{"formula": "Ge1 Mg2 Si1 Sr2", "sg": "P4mm", "case": "uniaxial strain ∥ [110]: -0.75%", "xc": "r2SCAN", "mean transverse strain [%]": 0.167}
{"formula": "In3Al2P3As2", "sg": "Imm2", "case": "-2% biaxial strain in the (001) plane", "xc": "SCAN", "computed band gap [eV]": 1.18}
{"formula": "Rb2Na2MgZn3As4", "sg": "Fmm2", "case": "at 4.5 GPa", "xc": "HSE06", "volume [Å³ per atom]": 22.3}
{"formula": "Al1 B1 P1 Sb1", "sg": "R3m", "xc": "WC", "computed band gap [eV]": 0.65}
{"formula": "Au1 Ir1 Ti4", "sg": "P4/mmm", "xc": "MS0", "volume [Å³ per atom]": 16.1}
{"formula": "1T-PtS2", "sg": "P-3m1", "observed": "band gap = 0.95 eV", "xc": "HSE06+D3", "computed band gap [eV]": 1.40}
{"formula": "Ga2 Sc1", "sg": "Cmcm", "xc": "r2SCAN", "density [g/cm³]": 5.568, "mean distance to the nearest neighbour [Å]": 2.769, "lattice constant a [Å]": 4.218, "lattice constant b [Å]": 14.05, "lattice constant c [Å]": 3.711, "mean distance from the Ga site to its 8 nearest neighbours [Å]": 2.863}
{"formula": "Cu2 La1 P2 Sr1", "sg": "P-3m1", "xc": "PBEsol", "formation energy [eV per atom]": -0.96}